## baddeleyite-type hafnium dioxide, complex of C incorporated on the O sublattice and Sc incorporated on the Hf sublattice (C$_{\mathrm{O}}$–Sc$_{\mathrm{Hf}}$), charge +1, spin 1, on the O site with 3 Hf at a mean 2.08 Å, about C1 symmetry, nucleus: Sc with 6 O at 2.06 to 2.19 Å and 1 C at 2.31 Å, part of the defect, 2.31 Å from the atom with the most spin
r2SCAN on HSE06 geometries results
remark: transition-metal guests' couplings missed their lab check; the ground state is unsure
isotropic ⁴⁵Sc hyperfine coupling constant A$_{iso}$: 11.1 MHz
anisotropic hyperfine constant b of ⁴⁵Sc (A∥ = a + 2b): 7.55 MHz